[DFT (PBEsol)] polar o-Hf0.5Zr0.5O2 with 6.25% of the cations replaced by Y and 1.56% of the O sites left vacant as compensation, -1% biaxially strained (111) film, disorder represented by a single Hf15Zr15Y2O63 SQS, concerted polarization flip, polar and spacer layers exchanging roles (remark: the same calculation in r2SCAN+rVV10 missed its lab check; real films switch at far lower fields): forward-switching intrinsic Ec, from the steepest gradient of the energy–polarization path = 10.0 MV/cm, intrinsic Ec from the steepest slope of the path (backward) = 8.0 MV/cm
[DFT (PBEsol)] polar orthorhombic (Pca21) ZrO2 with Ti on 6.25% of the cation sites, +2% biaxially strained (111) film, disorder represented by a single Zr30Ti2O64 SQS, concerted polarization flip, polar and spacer layers exchanging roles (remark: the same calculation in r2SCAN+rVV10 missed its lab check; real films switch at far lower fields): forward-switching intrinsic Ec, from the steepest gradient of the energy–polarization path = 6.4 MV/cm, intrinsic Ec from the steepest slope of the path (backward) = 6.5 MV/cm
[DFT (PBEsol)] polar o-ZrO2 (Pca2_1) with a cation sublattice that is 12.5% Ta and 3.12% vacant, the vacancies compensating the Ta, 0 GPa, one Zr27Ta4O64 quasirandom supercell, spatially uniform +P to −P switching, tetragonal pathway (remark: the same calculation in r2SCAN+rVV10 missed its lab check; real films switch at far lower fields): forward-switching intrinsic Ec, from the steepest gradient of the energy–polarization path = 7.9 MV/cm, intrinsic Ec from the steepest slope of the path (backward) = 10.1 MV/cm
[r2SCAN+rVV10] polar o-ZrO2 with 6.25% of the cations replaced by Y and 1.56% of the O sites left vacant as compensation, (111)-oriented film at +1% epitaxial strain, biaxial, one Zr30Y2O63 special quasirandom structure, uniform switching through the t-phase (remark: this method missed its lab check; real films switch at far lower fields): forward-switching intrinsic Ec, from the steepest gradient of the energy–polarization path = 6.8 MV/cm, intrinsic Ec from the steepest slope of the path (backward) = 5.2 MV/cm
[DFT (LDA)] GaN (wurtzite), Sc content 25% of cation sites, -2% biaxially strained (0001) film, disorder represented by a single Ga36Sc12N48 SQS, concerted polarization flip through the flat-layered hexagonal structure (remark: the same calculation in r2SCAN+rVV10 missed its lab check; real films switch at far lower fields): forward-switching intrinsic Ec, from the steepest gradient of the energy–polarization path = 37.9 MV/cm, intrinsic Ec from the steepest slope of the path (backward) = 38.8 MV/cm
[DFT (PBEsol)] ZrO2 (polar orthorhombic, Pca2_1) with Sc on 6.25% of cation sites and O-site vacancies of which 1.56% of O sites are compensating and 1.56% uncompensated, zero stress, single Zr30Sc2O62 SQS, homogeneous polarization switching via Pbcm, O ions crossing the cation planes (remark: the same calculation in r2SCAN+rVV10 missed its lab check; real films switch at far lower fields): forward-switching intrinsic Ec, from the steepest gradient of the energy–polarization path = 14.3 MV/cm, intrinsic Ec from the steepest slope of the path (backward) = 13.9 MV/cm
[DFT (LDA)] polar o-Hf0.5Zr0.5O2 with 3.12% of the cations replaced by Mg and 1.56% of the O sites left vacant as compensation, -1% biaxially strained (001) film, disorder represented by a single Zr16Hf15MgO63 SQS, concerted polarization flip, polar and spacer layers exchanging roles (remark: the same calculation in r2SCAN+rVV10 missed its lab check; real films switch at far lower fields): forward-switching intrinsic Ec, from the steepest gradient of the energy–polarization path = 10.6 MV/cm, intrinsic Ec from the steepest slope of the path (backward) = 9.5 MV/cm
[DFT (r2SCAN)] sodium- and aluminum-codoped wurtzite ZnO, with 16.7% and 16.7% of cation sites occupied, respectively, fully relaxed, one Zn32Na8Al8O48 SQS, uniform switching through the layered hexagonal (P6_3/mmc) structure (remark: the same calculation in r2SCAN+rVV10 missed its lab check; real films switch at far lower fields): forward-switching intrinsic Ec, from the steepest gradient of the energy–polarization path = 17.2 MV/cm, intrinsic Ec from the steepest slope of the path (backward) = 18.0 MV/cm
[DFT (LDA)] wurtzite AlN with a Sc cation site fraction of 33.3% and every dopant column along c fully occupied, Al32Sc16N48 cell at zero stress, uniform ferroelectric switching through the h-BN-like structure (remark: the same calculation in r2SCAN+rVV10 missed its lab check; real films switch at far lower fields): forward-switching intrinsic Ec, from the steepest gradient of the energy–polarization path = 11.5 MV/cm, intrinsic Ec from the steepest slope of the path (backward) = 11.5 MV/cm
[DFT (r2SCAN)] polar o-ZrO2 with 12.5% of the cations replaced by Ga and 3.12% of the O sites left vacant as compensation, zero stress, single Zr28Ga4O62 SQS, homogeneous polarization switching via Pbcm, O ions crossing the cation planes (remark: the same calculation in r2SCAN+rVV10 missed its lab check; the polar phase is strongly distorted; includes an atom's hop to another site; real films switch at far lower fields): forward-switching intrinsic Ec, from the steepest gradient of the energy–polarization path = 16.7 MV/cm, intrinsic Ec from the steepest slope of the path (backward) = 14.1 MV/cm
[DFT (PBEsol)] Pca21-phase HfO2 with tin on 3.12% of its cation sites and charge-uncompensated vacancies on 3.12% of its O sites, zero stress, single Hf31SnO62 SQS, homogeneous polarization switching via Pbcm, O ions crossing the cation planes (remark: the same calculation in r2SCAN+rVV10 missed its lab check; real films switch at far lower fields): forward-switching intrinsic Ec, from the steepest gradient of the energy–polarization path = 21.8 MV/cm, intrinsic Ec from the steepest slope of the path (backward) = 15.6 MV/cm
[r2SCAN+rVV10] polar Pca2₁ phase of HfO2 with 3.12 cat.% Sc and 3.12 cat.% Ta, zero stress, single Hf30ScTaO64 SQS, homogeneous polarization switching via Pbcm, O ions crossing the cation planes (remark: this method missed its lab check; real films switch at far lower fields): forward-switching intrinsic Ec, from the steepest gradient of the energy–polarization path = 17.5 MV/cm, intrinsic Ec from the steepest slope of the path (backward) = 17.5 MV/cm
[DFT (LDA)] polar orthorhombic (Pca21) HfO2 with Ce on 6.25% of the cation sites, with the dopants filling adjacent cation planes in turn, normal to the polar phase's c axis, stress-free, Hf30Ce2O64 cell, uniform polarization reversal through the tetragonal structure (remark: the same calculation in r2SCAN+rVV10 missed its lab check; real films switch at far lower fields): forward-switching intrinsic Ec, from the steepest gradient of the energy–polarization path = 15.3 MV/cm, intrinsic Ec from the steepest slope of the path (backward) = 15.4 MV/cm
[DFT (r2SCAN)] magnesium- and tantalum-codoped wurtzite AlN, with 16.7% and 8.33% of cation sites occupied, respectively, -1% biaxially strained (0001) film, disorder represented by a single Al36Mg8Ta4N48 SQS, concerted polarization flip through the flat-layered hexagonal structure (remark: the same calculation in r2SCAN+rVV10 missed its lab check; real films switch at far lower fields): forward-switching intrinsic Ec, from the steepest gradient of the energy–polarization path = 35.5 MV/cm, intrinsic Ec from the steepest slope of the path (backward) = 34.0 MV/cm
[DFT (LDA)] polar o-HfO2 with 3.12% of the cations replaced by Sr and 1.56% of the O sites left vacant as compensation, (001)-oriented film at -2% epitaxial strain, biaxial, one Hf31SrO63 special quasirandom structure, uniform switching through the t-phase (remark: the same calculation in r2SCAN+rVV10 missed its lab check; the tetragonal structure is distorted; real films switch at far lower fields): forward-switching intrinsic Ec, from the steepest gradient of the energy–polarization path = 18.1 MV/cm, intrinsic Ec from the steepest slope of the path (backward) = 9.2 MV/cm
[DFT (LDA)] wurtzite GaN with Sc on 33.3% of the cation sites, stress-free, one quasi-random Ga32Sc16N48 cell, uniform polarization reversal through the layered hexagonal structure (remark: the same calculation in r2SCAN+rVV10 missed its lab check; real films switch at far lower fields): forward-switching intrinsic Ec, from the steepest gradient of the energy–polarization path = 17.9 MV/cm, intrinsic Ec from the steepest slope of the path (backward) = 17.8 MV/cm
[DFT (LDA)] polar o-Hf0.5Zr0.5O2 with 3.12% of the cations replaced by Co and 1.56% of the O sites left vacant as compensation, zero stress, single Zr16Hf15CoO63 SQS, homogeneous polarization switching via Pbcm, O ions crossing the cation planes (remark: the same calculation in r2SCAN+rVV10 missed its lab check; real films switch at far lower fields): forward-switching intrinsic Ec, from the steepest gradient of the energy–polarization path = 15.5 MV/cm, intrinsic Ec from the steepest slope of the path (backward) = 15.5 MV/cm
[r2SCAN+rVV10] La–Ge co-doped polar o-phase Hf0.5Zr0.5O2 (Pca2_1) with La on 6.25% and Ge on 3.12% of cation sites, compensated by vacancies on 1.56% of O sites, 0 GPa, one Zr15Hf14La2GeO63 quasirandom supercell, spatially uniform +P to −P switching, tetragonal pathway (remark: this method missed its lab check; includes an atom's hop to another site; real films switch at far lower fields): forward-switching intrinsic Ec, from the steepest gradient of the energy–polarization path = 19.2 MV/cm, intrinsic Ec from the steepest slope of the path (backward) = 7.0 MV/cm
[DFT (LDA)] polar orthorhombic (Pca21) ZrO2 with Mg on 3.12% of the cation sites and compensating vacancies on 1.56% of the O sites, (111) film at +1% biaxial strain, one quasi-random Zr31MgO63 cell, uniform polarization reversal with oxygen crossing the cation planes, through Pbcm (remark: the same calculation in r2SCAN+rVV10 missed its lab check; real films switch at far lower fields): forward-switching intrinsic Ec, from the steepest gradient of the energy–polarization path = 16.2 MV/cm, intrinsic Ec from the steepest slope of the path (backward) = 14.9 MV/cm
[DFT (LDA)] polar orthorhombic (Pca21) HfO2 with Nb on 12.5% of the cation sites and N on 6.25% of the anion sites, stress-free, one quasi-random Hf28Nb4O60N4 cell, uniform polarization reversal through the tetragonal structure (remark: the same calculation in r2SCAN+rVV10 missed its lab check; the tetragonal structure is distorted; real films switch at far lower fields): forward-switching intrinsic Ec, from the steepest gradient of the energy–polarization path = 18.1 MV/cm, intrinsic Ec from the steepest slope of the path (backward) = 18.3 MV/cm
[r2SCAN+rVV10] polar orthorhombic (Pca21) ZrO2 with Si on 6.25% of the cation sites, (001) film at -2% biaxial strain, one quasi-random Zr30Si2O64 cell, uniform polarization reversal with oxygen crossing the cation planes, through Pbcm (remark: this method missed its lab check; real films switch at far lower fields): forward-switching intrinsic Ec, from the steepest gradient of the energy–polarization path = 25.6 MV/cm, intrinsic Ec from the steepest slope of the path (backward) = 14.4 MV/cm
[DFT (r2SCAN)] polar orthorhombic (Pca21) HfO2 with Ce on 37.5% of the cation sites, zero stress, single Hf20Ce12O64 SQS, homogeneous polarization switching via Pbcm, O ions crossing the cation planes (remark: the same calculation in r2SCAN+rVV10 missed its lab check; the polar phase is strongly distorted; real films switch at far lower fields): forward-switching intrinsic Ec, from the steepest gradient of the energy–polarization path = 13.5 MV/cm, intrinsic Ec from the steepest slope of the path (backward) = 14.5 MV/cm
[r2SCAN+rVV10] Al0.67Sc0.33N (wurtzite), B content 16.7% of cation sites, -3% biaxially strained (0001) film, disorder represented by a single Al24Sc16B8N48 SQS, concerted polarization flip through the flat-layered hexagonal structure (remark: this method missed its lab check; real films switch at far lower fields): forward-switching intrinsic Ec, from the steepest gradient of the energy–polarization path = 33.1 MV/cm, intrinsic Ec from the steepest slope of the path (backward) = 30.5 MV/cm
[r2SCAN+rVV10] Al0.67Sc0.33N (wurtzite), Ga content 8.33% of cation sites, +2% biaxially strained (0001) film, disorder represented by a single Al28Sc16Ga4N48 SQS, concerted polarization flip through the flat-layered hexagonal structure (remark: this method missed its lab check; real films switch at far lower fields): forward-switching intrinsic Ec, from the steepest gradient of the energy–polarization path = 14.8 MV/cm, intrinsic Ec from the steepest slope of the path (backward) = 14.8 MV/cm
[DFT (r2SCAN)] polar o-ZrO2 with 3.12% of the cations replaced by Cd and 1.56% of the O sites left vacant as compensation, mechanically free, single SQS configuration Zr31CdO63, uniform polarization flip, spacer layers turn polar and polar layers turn into spacers (remark: the same calculation in r2SCAN+rVV10 missed its lab check; real films switch at far lower fields): forward-switching intrinsic Ec, from the steepest gradient of the energy–polarization path = 8.6 MV/cm, intrinsic Ec from the steepest slope of the path (backward) = 7.6 MV/cm
[r2SCAN+rVV10] Hf/C co-substituted wurtzite AlN (8.33% of cation sites Hf, 8.33% of anion sites C), fully relaxed, one Al44Hf4C4N44 SQS, uniform switching through the layered hexagonal (P6_3/mmc) structure (remark: this method missed its lab check; real films switch at far lower fields): forward-switching intrinsic Ec, from the steepest gradient of the energy–polarization path = 26.2 MV/cm, intrinsic Ec from the steepest slope of the path (backward) = 23.5 MV/cm
[DFT (LDA)] polar Pca2₁ phase of ZrO2 with 3.12 cat.% Lu and 3.12 cat.% Nb, zero stress, single Zr30LuNbO64 SQS, homogeneous polarization switching via Pbcm, O ions crossing the cation planes (remark: the same calculation in r2SCAN+rVV10 missed its lab check; real films switch at far lower fields): forward-switching intrinsic Ec, from the steepest gradient of the energy–polarization path = 14.5 MV/cm, intrinsic Ec from the steepest slope of the path (backward) = 14.6 MV/cm
[r2SCAN+rVV10] polar orthorhombic (Pca21) ZrO2 with Y on 3.12% of the cation sites and F on 1.56% of the anion sites, stress-free, one quasi-random Zr31YO63F cell, uniform polarization reversal through the tetragonal structure (remark: this method missed its lab check; real films switch at far lower fields): forward-switching intrinsic Ec, from the steepest gradient of the energy–polarization path = 10.4 MV/cm, intrinsic Ec from the steepest slope of the path (backward) = 10.3 MV/cm
[r2SCAN+rVV10] polar o-ZrO2 with 12.5% of the cations replaced by In and 3.12% of the O sites left vacant as compensation, mechanically free, single SQS configuration Zr28In4O62, uniform polarization flip, spacer layers turn polar and polar layers turn into spacers (remark: this method missed its lab check; real films switch at far lower fields): forward-switching intrinsic Ec, from the steepest gradient of the energy–polarization path = 6.6 MV/cm, intrinsic Ec from the steepest slope of the path (backward) = 6.8 MV/cm
[r2SCAN+rVV10] polar Pca2₁ phase of ZrO2 with 3.12 cat.% Gd and 3.12 cat.% Nb, zero stress, single Zr30GdNbO64 SQS, homogeneous polarization switching via Pbcm, O ions crossing the cation planes (remark: this method missed its lab check; real films switch at far lower fields): forward-switching intrinsic Ec, from the steepest gradient of the energy–polarization path = 13.6 MV/cm, intrinsic Ec from the steepest slope of the path (backward) = 13.7 MV/cm
[DFT (LDA)] wurtzite ZnO with Mg on 25% of the cation sites, with the dopants confined to every second basal plane, stress-free, Zn36Mg12O48 cell, uniform polarization reversal through the layered hexagonal structure (remark: the same calculation in r2SCAN+rVV10 missed its lab check; real films switch at far lower fields): forward-switching intrinsic Ec, from the steepest gradient of the energy–polarization path = 15.3 MV/cm, intrinsic Ec from the steepest slope of the path (backward) = 15.3 MV/cm
[r2SCAN+rVV10] polar o-HfO2 (Pca2_1) with a cation sublattice that is 6.25% Mo and 3.12% vacant, the vacancies compensating the Mo, mechanically free, single SQS configuration Hf29Mo2O64, uniform polarization flip, spacer layers turn polar and polar layers turn into spacers (remark: this method missed its lab check; another path to the same state is lower; real films switch at far lower fields): forward-switching intrinsic Ec, from the steepest gradient of the energy–polarization path = 13.2 MV/cm, intrinsic Ec from the steepest slope of the path (backward) = 12.4 MV/cm